First-principles data

[r2SCAN] Al (space group Fm-3m), free-standing 5.07 nm thick (111) film, 22 atomic layers, 300 K, current along [10-1] (remark: not checked against measurements): G_ball/W (ΔEF = -0.2 eV) = 71.8 G₀/nm, G_ball/W (ΔEF = -0.1 eV) = 71.8 G₀/nm, G_ball/W (ΔEF = +0.1 eV) = 74.5 G₀/nm, G_ball/W (ΔEF = +0.2 eV) = 77.1 G₀/nm
[HSE06 on r²SCAN geometries] amorphous oxide of In and Zn in the atomic ratio 1:3, Zn atom (bonded to 5 O at 1.97 to 2.22 Å), defect-free, melt-quenched sample 2 (remark: such values missed their lab check; a learned potential made the glass): ⁶⁷Zn C_Q = 20.9 MHz